Relaxed structures from a DFT study of these cases:
- C on O's site with added H near the interface of amorphous HfO2 on amorphous InGaZn4O7
- C on O's site near the interface of amorphous HfO2 on amorphous InGaZn4O7

They can include metastable forms and reference structures, such as a clean host or a free molecule. Learned potentials proposed many of the starting structures, and made any amorphous part.

A periodic cell (CGa11HHf40In11O156Zn44, charge +5), relaxed in r2SCAN:
264
Lattice="11 0 0 0 11 0 0 0 26.5684" pbc="T T T"
O 4.383 8.573 0.158
O 2.985 6.417 0.586
O 0.006 7.119 0.551
O 9.725 9.497 0.817
In 1.546 2.409 0.9
O 6.8 8.922 0.9
Zn 0.212 10.744 1.016
Zn 7.351 7.048 1.054
O 6.19 5.5 1.333
Zn 2.769 8.312 1.289
O 1.291 4.407 1.398
Zn 5.831 1.725 1.474
In 7.991 10.491 1.527
O 5.105 10.907 1.622
O 1.782 9.845 1.702
Zn 4.399 5.93 1.897
O 10.872 1.482 2.046
Zn 10.193 7.995 2.099
O 7.742 1.349 2.354
Zn 5.573 9.076 2.441
Zn 3.276 10.895 2.355
O 8.876 3.949 2.549
O 2.632 1.735 2.559
Zn 6.9 4.211 2.629
O 5.344 3.155 2.662
O 4.244 7.78 2.744
Ga 9.289 2.194 2.795
O 8.53 7.104 2.752
Zn 1.594 5.072 3.104
O 3.476 5.399 3.65
O 7.039 9.842 3.588
Zn 0.955 1.703 3.757
In 3.725 3.086 3.852
In 9.087 5.453 3.945
O 0.183 6.15 3.941
O 10.241 8.981 3.944
Zn 8.219 8.478 4.243
O 3.911 10.406 4.231
Zn 5.748 0.071 4.418
O 1.694 3.439 4.404
Ga 3.694 7.148 4.374
O 9.89 1.73 4.561
O 7.13 4.673 4.585
O 2.134 8.168 4.688
Ga 0.351 7.763 4.834
Zn 10.122 10.773 4.864
O 5.024 1.878 5.131
O 1.186 0.211 5.19
Ga 2.599 9.883 5.337
Zn 6.431 3.129 5.476
Zn 0.784 4.663 5.621
O 7.732 7.318 5.746
Zn 6.223 5.881 5.802
O 4.864 7.268 5.755
O 9.781 4.86 5.895
Zn 9.511 2.893 6.217
Zn 6.168 8.611 6.406
O 9.053 10.168 6.366
O 6.101 10.603 6.405
O 10.893 7.723 6.631
Ga 1.177 1.318 6.717
Zn 4.671 1.016 6.844
O 7.741 2.196 6.817
O 0.422 2.96 6.895
O 5.341 4.396 6.88
O 1.866 5.678 6.913
Ga 7.751 0.288 7.001
In 9.087 6.483 7.11
O 2.675 9.312 7.103
O 2.827 1.03 7.513
Zn 3.717 5.205 7.528
Zn 10.5 9.39 7.598
Zn 1.889 7.548 7.675
O 0.111 0.268 7.832
O 7.751 5.156 8.141
Zn 1.061 4.34 8.188
O 6.435 8.116 8.265
In 6.535 3.428 8.457
O 5.237 1.767 8.59
Ga 2.384 10.383 8.629
O 7.733 10.964 8.836
O 3.468 6.864 8.869
O 2.777 4.045 9.001
O 9.295 7.553 8.951
O 0.969 9.094 9.132
Zn 4.661 8.358 9.16
Zn 3.33 2.219 9.257
Ga 0.077 0.897 9.542
O 10.134 2.491 9.462
O 10.626 4.707 9.518
In 6.722 6.223 9.561
O 4.04 10.161 9.611
Zn 5.726 0.284 9.72
In 7.76 9.049 9.726
O 1.863 0.745 9.98
O 5.341 4.737 10.07
C 10.714 3.472 10.247
Ga 9.93 6.31 10.236
Zn 8.228 1.175 10.366
H 0.8 3.289 10.372
O 7.233 2.83 10.507
In 3.334 5.508 10.514
O 6.171 7.893 10.677
O 10.04 0.216 10.915
O 8.302 5.898 11.052
In 0.141 9.033 11.09
O 3.87 2.063 11.199
O 0.259 6.939 11.298
O 6.863 10.881 11.279
Zn 5.495 3.201 11.489
O 10.161 3.521 11.503
O 8.98 8.753 11.454
In 3.297 0.012 11.632
Zn 8.264 4.038 11.662
O 2.153 4.687 12.053
O 3.836 6.762 12.206
Zn 10.286 1.678 12.344
Ga 5.334 7.822 12.279
O 1.693 9.783 12.27
Zn 2.444 2.79 12.389
O 4.542 9.45 12.423
Zn 8.424 10.298 12.493
Zn 8.368 7.212 12.581
Zn 0.725 5.847 12.937
Zn 5.854 10.93 13.15
O 5.004 4.09 13.174
Zn 2.927 8.408 13.19
O 0.948 1.672 13.264
O 6.554 7.081 13.443
O 8.955 0.919 13.518
O 3.975 0.656 13.626
O 8.082 4.051 13.586
Zn 3.407 5.258 13.59
O 6.358 1.837 13.726
O 9.695 6.594 13.797
Zn 0.951 10.767 13.861
Zn 6.391 5.054 14.008
O 10.236 9.75 13.97
O 1.603 7.343 14.077
O 7.148 9.703 14.103
O 2.808 3.096 14.316
Ga 8.027 2.269 14.383
O 0.263 4.615 14.458
Zn 10.828 8.009 14.535
Hf 4.679 2.431 14.689
O 4.212 8.459 15.019
Hf 0.901 2.834 15.068
Hf 9.361 5.122 15.156
Hf 8.79 10.275 15.288
Zn 3.879 10.437 15.258
O 3.25 5.765 15.438
Hf 6.554 7.947 15.392
O 1.944 10.211 15.398
O 9.46 3.043 15.46
O 7.333 5.777 15.561
O 8.487 8.277 15.885
O 7.83 1.018 16.064
O 5.183 3.893 16.052
Hf 2.522 7.566 16.068
O 4.805 1.019 16.191
O 0.125 1.274 16.154
O 0.567 8.173 16.41
O 1.977 3.261 16.74
O 6.189 9.569 16.743
O 9.722 5.933 16.939
O 5.583 6.968 16.941
O 9.839 10.104 16.961
Hf 3.396 4.628 17.09
Hf 0.938 10.525 17.133
Hf 9.277 2.072 17.344
Hf 6.61 5.105 17.422
Hf 6.186 0.535 17.531
O 3.096 8.887 17.545
Hf 9.95 7.903 17.581
O 7.939 3.642 17.673
O 2.514 6.262 17.872
O 2.195 0.736 18.042
O 10.557 3.526 18.08
Hf 4.935 8.508 18.07
Hf 1.206 2.354 18.538
O 4.947 4.623 18.506
O 10.588 0.983 18.564
O 7.939 0.899 18.68
O 7.749 6.151 18.758
O 8.548 8.781 18.816
O 0.232 9.318 18.838
O 5.286 10.312 18.891
O 2.477 3.933 19.144
Hf 9.504 5.043 19.087
O 10.999 6.656 19.067
O 5.475 1.835 19.202
Hf 9.473 10.577 19.581
O 5.64 7.643 19.774
Hf 1.712 5.76 19.911
Hf 4.36 3.486 20.105
O 8.727 3.531 20.285
Hf 7.708 7.735 20.334
Hf 4.476 0.17 20.474
O 2.674 7.541 20.53
Hf 1.24 9.007 20.539
O 2.535 10.522 20.496
Hf 7.293 2.049 20.562
O 0.853 2.144 20.553
O 10.96 4.698 20.663
O 9.052 1.078 20.973
O 8.952 6.349 20.97
O 3.511 1.865 21.096
O 6.049 3.645 21.119
O 0.013 10.532 21.11
O 3.588 5.136 21.16
O 8.629 9.442 21.176
O 6.233 0.532 21.435
Hf 10.187 2.744 21.508
Hf 4.664 7.408 21.59
O 4.652 9.551 21.763
Hf 1.719 0.869 21.873
O 0.009 8.048 22.023
O 6.696 8.156 22.167
O 1.365 5.943 22.281
Hf 10.22 5.905 22.45
O 5.805 5.994 22.546
O 7.683 2.518 22.688
Hf 9.846 9.955 22.788
O 1.801 9.698 22.888
Hf 6.336 10.11 22.881
O 10.931 1.206 22.962
O 1.722 3.21 22.954
O 10.254 3.941 23.134
Hf 6.519 4.173 23.071
Hf 2.897 4.703 23.069
O 3.579 7.325 23.294
O 8.249 5.491 23.499
Hf 1.536 7.712 23.45
O 8.172 10.858 23.518
O 2.538 0.981 23.748
O 4.594 3.55 23.655
O 8.856 8.285 23.759
Hf 7.132 7.143 24.048
O 5.632 0.572 24.252
Hf 0.494 2.501 24.537
O 10.965 6.719 24.468
O 5.881 8.848 24.557
O 10.859 9.65 24.631
Hf 7.737 1.508 24.656
O 2.461 5.721 24.783
Hf 4.039 1.953 24.904
Zn 9.104 4.185 24.897
Hf 1.881 10.437 24.902
O 7.192 3.55 25.019
O 9.527 2.059 25.086
O 5.635 6.06 25.181
O 2.199 8.444 25.265
Hf 3.973 7.169 25.391
O 2.351 2.937 25.61
Hf 9.88 8.108 25.59
O 10.917 4.154 25.677
O 3.616 0.067 25.856
O 8.205 7.043 25.884
O 0.843 0.852 26.021
Hf 5.468 10.186 26.136
O 7.208 0.385 26.315
Zn 5.917 4.389 26.273
O 5.099 2.608 26.445
Hf 1.103 5.62 26.351

A periodic cell (CGa11HHf40In11O156Zn44, charge +7), relaxed in r2SCAN:
264
Lattice="11 0 0 0 11 0 0 0 26.5684" pbc="T T T"
O 4.385 8.59 0.174
O 0.002 7.114 0.517
O 2.989 6.438 0.579
O 9.728 9.473 0.833
In 1.497 2.431 0.917
O 6.759 8.934 0.921
Zn 0.194 10.738 1.025
Zn 7.335 7.066 1.073
O 6.178 5.507 1.323
Zn 2.79 8.297 1.329
O 1.32 4.432 1.401
Zn 5.909 1.72 1.46
O 1.813 9.859 1.644
In 8.016 10.463 1.577
O 5.122 10.912 1.624
Zn 4.376 5.909 1.901
O 10.844 1.492 2.027
Zn 10.201 7.888 2.143
O 7.742 1.358 2.341
Zn 3.285 10.904 2.338
O 2.614 1.713 2.539
Zn 5.562 9.078 2.498
O 5.315 3.183 2.564
O 8.84 4.004 2.581
Zn 6.879 4.238 2.66
O 8.437 7.188 2.709
Ga 9.273 2.246 2.789
O 4.256 7.756 2.76
Zn 1.469 5.137 3.136
O 3.426 5.381 3.617
O 7.033 9.868 3.608
O 0.08 6.397 3.659
Zn 0.932 1.661 3.762
In 3.687 3.122 3.784
O 10.22 9.055 3.934
In 8.998 5.579 3.985
O 3.922 10.383 4.198
O 1.649 3.428 4.308
Zn 8.205 8.531 4.348
Zn 5.731 0.122 4.405
Ga 3.719 7.088 4.398
O 9.887 1.71 4.528
O 7.045 4.659 4.576
O 2.181 8.159 4.688
Ga 0.362 7.838 4.785
Zn 10.073 10.777 4.867
O 4.955 1.913 5.074
O 1.181 0.178 5.227
Ga 2.618 9.878 5.337
Zn 6.368 3.143 5.488
O 8.126 7.028 5.563
Zn 0.864 4.515 5.67
O 9.907 4.772 5.721
O 4.984 7.23 5.709
Zn 6.448 5.907 6.016
Zn 9.5 2.887 6.125
O 8.971 10.168 6.347
O 5.999 10.701 6.412
Zn 5.679 8.798 6.512
O 0.039 7.811 6.607
O 1.993 5.649 6.746
Zn 4.587 1.135 6.825
Ga 1.104 1.263 6.764
O 7.723 2.219 6.8
O 0.409 2.926 6.913
O 5.321 4.353 6.856
Ga 7.701 0.311 6.991
In 9.389 6.361 7.113
O 2.861 9.278 7.096
O 2.767 0.99 7.548
Zn 3.715 5.153 7.485
Zn 1.917 7.497 7.529
Zn 10.381 9.383 7.671
O 10.908 0.377 7.894
O 7.615 5.274 7.893
Zn 1.038 4.354 8.229
O 6.352 8.169 8.211
In 6.515 3.456 8.433
O 5.18 1.824 8.589
O 10.55 5.469 8.642
Ga 2.467 10.332 8.635
O 7.611 0.033 8.832
O 9.272 7.914 8.828
O 3.436 6.859 8.853
O 2.78 4.071 8.998
O 0.986 9.188 9.124
Zn 4.626 8.317 9.208
Zn 3.288 2.238 9.293
In 6.738 6.277 9.449
Ga 0.183 0.916 9.597
O 4.081 10.133 9.649
Zn 5.689 0.294 9.653
In 7.731 9.12 9.689
O 0.243 2.854 9.766
O 1.944 0.679 10.023
Ga 9.995 6.552 9.981
O 5.392 4.777 10.06
Zn 8.112 1.157 10.448
O 7.31 2.898 10.459
In 3.349 5.52 10.498
C 10.877 3.6 10.713
H 0.285 4.609 10.725
O 6.224 7.893 10.658
O 9.94 0.405 10.82
O 8.425 5.943 10.862
In 0.212 9.017 11.083
O 3.903 2.08 11.218
O 0.271 6.925 11.234
O 6.811 10.881 11.297
O 9.039 8.814 11.439
Zn 5.506 3.247 11.467
In 3.334 0.007 11.646
O 10.103 3.256 11.645
Zn 8.24 4.162 11.631
O 2.145 4.7 12.052
O 3.87 6.757 12.202
Ga 5.379 7.808 12.259
O 1.716 9.779 12.294
Zn 2.493 2.801 12.403
O 4.566 9.428 12.442
Zn 10.33 1.374 12.483
Zn 8.447 7.194 12.475
Zn 8.319 10.222 12.527
Zn 0.743 5.91 12.961
O 5.009 4.103 13.171
Zn 2.983 8.4 13.219
Zn 5.832 10.942 13.182
O 0.998 1.644 13.287
O 6.629 7.078 13.401
O 8.093 4.074 13.533
O 3.971 0.646 13.649
O 8.874 0.847 13.565
Zn 3.419 5.271 13.599
O 6.353 1.858 13.721
O 9.733 6.597 13.754
Zn 1.038 10.725 13.919
Zn 6.402 5.069 13.988
O 10.272 9.788 14.026
O 1.607 7.376 14.077
O 7.129 9.697 14.121
O 2.819 3.115 14.323
Ga 8.021 2.291 14.365
O 0.273 4.605 14.442
Zn 10.817 8.027 14.553
Hf 4.686 2.442 14.703
O 4.229 8.449 15.026
Hf 0.917 2.839 15.072
Hf 9.375 5.135 15.135
Hf 8.781 10.289 15.306
Zn 3.915 10.429 15.3
O 9.425 3.058 15.448
O 3.242 5.78 15.45
Hf 6.583 7.932 15.371
O 7.347 5.76 15.548
O 1.99 10.167 15.461
O 8.513 8.262 15.868
O 7.816 1.031 16.081
O 0.106 1.268 16.128
O 5.189 3.9 16.058
Hf 2.52 7.584 16.094
O 4.808 1.025 16.2
O 0.558 8.186 16.426
O 1.986 3.249 16.748
O 6.224 9.573 16.729
O 9.737 5.926 16.921
O 5.622 6.963 16.935
O 9.795 10.123 17.002
Hf 3.396 4.63 17.092
Hf 0.899 10.541 17.137
Hf 9.269 2.078 17.342
Hf 6.618 5.104 17.421
Hf 6.199 0.536 17.527
Hf 9.935 7.889 17.584
O 3.15 8.84 17.581
O 7.95 3.644 17.708
O 2.482 6.246 17.883
O 2.176 0.727 18.047
O 10.567 3.526 18.074
Hf 4.995 8.503 18.069
O 4.952 4.628 18.507
O 10.585 0.994 18.566
Hf 1.21 2.357 18.552
O 7.942 0.909 18.695
O 7.777 6.155 18.758
O 8.549 8.772 18.833
O 0.227 9.322 18.831
O 5.327 10.307 18.9
Hf 9.509 5.025 19.09
O 10.982 6.658 19.081
O 5.476 1.835 19.207
O 2.485 3.927 19.158
Hf 9.468 10.575 19.573
O 5.663 7.623 19.781
Hf 1.715 5.763 19.895
Hf 4.365 3.481 20.1
O 8.729 3.527 20.307
Hf 7.719 7.719 20.345
Hf 4.484 0.165 20.467
O 2.675 7.54 20.533
Hf 1.244 9.003 20.515
O 2.543 10.513 20.493
Hf 7.297 2.041 20.552
O 0.858 2.136 20.568
O 10.968 4.691 20.668
O 9.052 1.072 20.984
O 8.937 6.329 21.023
O 3.513 1.857 21.1
O 6.055 3.633 21.125
O 0.016 10.525 21.108
O 3.617 5.156 21.156
O 8.609 9.45 21.188
O 6.233 0.538 21.447
Hf 10.19 2.732 21.512
Hf 4.661 7.393 21.574
O 4.66 9.541 21.756
Hf 1.726 0.849 21.87
O 0.022 8.055 22.017
O 6.696 8.141 22.177
O 1.376 5.949 22.282
Hf 10.251 5.904 22.46
O 5.832 5.984 22.542
O 7.689 2.506 22.719
Hf 9.859 9.928 22.778
O 1.804 9.721 22.901
Hf 6.349 10.091 22.858
O 10.943 1.208 22.976
O 1.747 3.24 22.983
O 10.272 3.935 23.142
Hf 6.509 4.156 23.06
Hf 2.924 4.74 23.065
O 3.587 7.301 23.287
Hf 1.545 7.723 23.446
O 8.188 10.832 23.546
O 8.25 5.442 23.57
O 4.605 3.55 23.662
O 8.874 8.244 23.74
O 2.533 0.999 23.758
Hf 7.131 7.143 24.053
O 5.656 0.572 24.26
Hf 0.541 2.502 24.53
O 10.979 6.72 24.456
O 5.879 8.845 24.56
O 10.867 9.637 24.637
Hf 7.717 1.459 24.659
O 2.482 5.719 24.794
Hf 4.035 1.952 24.893
Zn 9.109 4.106 24.868
Hf 1.878 10.44 24.913
O 9.515 2.111 25.09
O 7.193 3.525 25.052
O 5.636 6.053 25.18
O 2.227 8.455 25.254
Hf 3.976 7.176 25.392
O 2.383 2.921 25.645
Hf 9.885 8.109 25.603
O 10.935 4.139 25.675
O 3.626 0.085 25.858
O 8.164 7.103 25.897
O 0.822 0.861 26.011
Hf 5.473 10.194 26.129
O 7.226 0.366 26.34
Zn 5.933 4.414 26.279
O 5.188 2.607 26.421
Hf 1.113 5.622 26.351

A periodic cell (CGa11HHf40In11O156Zn44, charge +7), relaxed in r2SCAN:
264
Lattice="11 0 0 0 11 0 0 0 26.5684" pbc="T T T"
O 4.379 8.588 0.171
O 10.998 7.118 0.513
O 2.982 6.441 0.567
O 9.722 9.478 0.826
In 1.496 2.433 0.91
O 6.755 8.938 0.914
Zn 0.19 10.741 1.019
Zn 7.334 7.069 1.069
O 6.171 5.513 1.317
Zn 2.774 8.299 1.308
O 1.319 4.435 1.385
Zn 5.899 1.717 1.455
In 8.01 10.467 1.573
O 5.107 10.909 1.631
O 1.798 9.853 1.655
Zn 4.368 5.918 1.889
O 10.836 1.498 2.017
Zn 10.191 7.894 2.136
O 7.736 1.361 2.334
Zn 3.273 10.89 2.356
O 2.613 1.705 2.526
Zn 5.561 9.069 2.488
O 5.31 3.182 2.557
O 8.831 4.011 2.574
Zn 6.87 4.242 2.652
O 8.428 7.2 2.71
Ga 9.265 2.254 2.78
O 4.237 7.767 2.754
Zn 1.467 5.147 3.116
O 3.424 5.386 3.604
O 7.013 9.867 3.607
Zn 0.926 1.656 3.747
O 0.075 6.4 3.657
In 3.677 3.123 3.769
O 10.219 9.059 3.925
In 8.981 5.589 3.98
O 3.892 10.38 4.231
O 1.637 3.429 4.265
Zn 5.707 0.116 4.402
Ga 3.723 7.088 4.391
Zn 8.207 8.558 4.373
O 9.871 1.715 4.519
O 7.033 4.662 4.569
O 2.179 8.14 4.744
Ga 0.349 7.842 4.78
Zn 10.06 10.786 4.858
O 4.941 1.912 5.063
O 1.152 0.177 5.204
Ga 2.583 9.886 5.365
Zn 6.361 3.137 5.471
Zn 0.84 4.507 5.628
O 8.111 7.036 5.569
O 9.887 4.778 5.713
O 4.986 7.237 5.704
Zn 6.44 5.897 6.021
Zn 9.487 2.886 6.122
O 8.904 10.123 6.284
O 5.984 10.7 6.41
Zn 5.773 8.783 6.467
O 0.036 7.817 6.612
O 2.021 5.595 6.681
Zn 4.567 1.143 6.815
Ga 1.065 1.261 6.751
O 7.71 2.214 6.789
O 0.41 2.941 6.859
O 5.322 4.335 6.851
Ga 7.692 0.309 6.975
In 9.382 6.358 7.115
O 2.717 9.265 7.145
Zn 1.985 7.418 7.353
O 2.737 0.959 7.501
Zn 3.705 5.092 7.488
Zn 10.337 9.398 7.636
O 10.772 0.433 7.793
O 7.613 5.264 7.885
Zn 1 4.288 8.22
O 6.364 8.154 8.191
In 6.512 3.442 8.425
O 5.148 1.823 8.584
O 10.576 5.487 8.631
Ga 2.485 10.367 8.657
O 7.613 0.028 8.818
O 3.41 6.859 8.821
O 9.271 7.913 8.819
O 2.748 4.076 9
Zn 4.628 8.299 9.162
Zn 3.272 2.259 9.327
O 0.766 9.594 9.308
In 6.75 6.261 9.453
Ga 0.203 0.612 9.562
O 4.084 10.114 9.639
Zn 5.683 0.305 9.652
O 0.163 2.721 9.702
In 7.721 9.113 9.673
O 1.999 0.778 10.015
O 5.375 4.78 10.047
Ga 10.018 6.565 9.974
Zn 8.135 1.165 10.418
O 7.313 2.902 10.439
In 3.333 5.541 10.484
C 10.874 3.5 10.631
H 0.328 4.492 10.633
O 6.204 7.889 10.633
O 9.924 0.358 10.851
O 8.442 5.941 10.85
O 3.932 2.099 11.247
O 0.277 6.969 11.232
In 0.113 9.055 11.267
O 6.791 10.916 11.284
Zn 5.523 3.267 11.467
O 8.963 8.8 11.459
In 3.336 0.031 11.648
O 10.105 3.23 11.609
Zn 8.281 4.151 11.611
O 2.146 4.715 12.044
O 3.86 6.776 12.189
Ga 5.372 7.822 12.241
O 1.734 9.807 12.321
Zn 2.49 2.818 12.396
O 4.573 9.447 12.437
Zn 10.339 1.39 12.459
Zn 8.423 7.174 12.48
Zn 8.273 10.26 12.502
Zn 0.741 5.909 12.943
O 5.013 4.118 13.171
Zn 2.987 8.419 13.222
Zn 5.821 10.956 13.188
O 1.002 1.657 13.287
O 6.613 7.088 13.393
O 8.102 4.076 13.516
O 8.891 0.848 13.565
Zn 3.421 5.288 13.59
O 3.966 0.653 13.664
O 6.358 1.866 13.72
O 9.736 6.595 13.74
Zn 1.053 10.756 13.943
Zn 6.412 5.074 13.978
O 10.293 9.769 13.964
O 1.609 7.379 14.065
O 7.127 9.714 14.12
O 2.822 3.13 14.319
Ga 8.029 2.294 14.353
O 0.275 4.613 14.438
Zn 10.818 8.016 14.559
Hf 4.687 2.455 14.697
O 4.226 8.458 15.015
Hf 0.92 2.847 15.066
Hf 9.377 5.136 15.126
Hf 8.805 10.295 15.27
Zn 3.918 10.438 15.312
O 9.426 3.061 15.442
O 3.244 5.788 15.445
Hf 6.583 7.944 15.363
O 7.35 5.764 15.537
O 1.994 10.156 15.473
O 8.518 8.268 15.843
O 7.829 1.02 16.072
O 0.113 1.265 16.113
O 5.19 3.909 16.057
Hf 2.52 7.59 16.087
O 4.816 1.038 16.2
O 0.559 8.172 16.422
O 1.987 3.254 16.745
O 6.215 9.573 16.721
O 9.735 5.929 16.913
O 5.623 6.969 16.924
O 9.812 10.111 16.967
Hf 3.396 4.637 17.087
Hf 0.904 10.544 17.144
Hf 9.268 2.079 17.333
Hf 6.617 5.107 17.41
Hf 6.208 0.533 17.518
Hf 9.93 7.893 17.575
O 3.151 8.843 17.579
O 7.949 3.647 17.698
O 2.482 6.251 17.879
O 2.182 0.737 18.046
O 10.565 3.527 18.067
Hf 4.995 8.503 18.066
Hf 1.21 2.363 18.548
O 4.952 4.636 18.502
O 10.587 0.989 18.551
O 7.945 0.913 18.688
O 7.778 6.162 18.747
O 8.542 8.784 18.819
O 0.222 9.324 18.829
O 5.332 10.309 18.895
Hf 9.506 5.027 19.082
O 10.977 6.66 19.073
O 5.478 1.839 19.203
O 2.483 3.933 19.154
Hf 9.467 10.579 19.573
O 5.663 7.623 19.776
Hf 1.71 5.768 19.888
Hf 4.365 3.486 20.093
O 8.725 3.529 20.299
Hf 7.718 7.725 20.337
Hf 4.48 0.171 20.455
Hf 7.293 2.044 20.548
O 2.671 7.542 20.529
Hf 1.241 9.008 20.515
O 2.539 10.518 20.487
O 0.851 2.139 20.56
O 10.963 4.695 20.661
O 9.049 1.074 20.98
O 8.932 6.332 21.016
O 3.509 1.863 21.089
O 6.052 3.637 21.122
O 0.014 10.53 21.105
O 3.616 5.159 21.153
O 8.619 9.446 21.177
O 6.227 0.54 21.442
Hf 10.185 2.737 21.507
Hf 4.658 7.394 21.567
O 4.653 9.544 21.746
Hf 1.724 0.856 21.864
O 0.019 8.056 22.012
O 6.694 8.151 22.172
O 1.371 5.948 22.276
Hf 10.245 5.908 22.454
O 5.833 5.989 22.535
O 7.683 2.509 22.715
Hf 9.853 9.933 22.774
O 1.799 9.719 22.892
Hf 6.329 10.096 22.858
O 10.939 1.209 22.972
O 1.739 3.235 22.972
O 10.266 3.938 23.136
Hf 6.504 4.16 23.057
Hf 2.915 4.735 23.057
O 3.586 7.308 23.281
Hf 1.543 7.722 23.44
O 8.176 10.83 23.537
O 8.245 5.446 23.565
O 2.536 0.997 23.748
O 4.599 3.551 23.656
O 8.873 8.245 23.734
Hf 7.128 7.147 24.045
O 5.646 0.574 24.257
Hf 0.531 2.504 24.525
O 10.976 6.721 24.453
O 5.866 8.844 24.558
O 10.861 9.641 24.631
Hf 7.711 1.46 24.653
O 2.478 5.723 24.781
Hf 4.029 1.955 24.889
Zn 9.102 4.109 24.865
Hf 1.873 10.442 24.902
O 7.187 3.526 25.048
O 9.508 2.109 25.085
O 5.633 6.052 25.171
O 2.223 8.458 25.249
Hf 3.977 7.179 25.382
O 2.374 2.925 25.634
Hf 9.881 8.113 25.598
O 10.927 4.142 25.668
O 3.618 0.086 25.855
O 8.159 7.108 25.892
O 0.819 0.863 26.004
Hf 5.463 10.195 26.129
O 7.214 0.37 26.337
Zn 5.927 4.415 26.275
Hf 1.107 5.627 26.338
O 5.177 2.61 26.419
